DFT results

Task: estimate the rev-vdW-DF2 result for SiH4 adsorbed on Si-terminated ZrSi2(021) (axes c < a < b).
Answer: shortest bond from adsorbate Si to surface Zr 3.36 Å, shortest bond from adsorbate H to surface Zr 2.13 Å and longest Si-H bond length within the adsorbate 1.53 Å